With LAK on r2SCAN geometries, we obtain for an O atom (bonded to 2 Ga and 1 Zn; 2.77 Å from the defect) at interstitial H (charge +1; as a hydroxyl; nearest metals Zn at 2.3 Å, Ga at 2.4 Å, Zn at 2.5 Å, Ga at 2.7 Å and Ga at 3.2 Å) in a-Ga-Zn-O (cation ratio Ga:Zn = 2:1) (remark: such values missed their lab check; a learned potential made the glass; includes a lasting rearrangement of the glass) a NQCC C_Q for ¹⁷O of 5.27 MHz.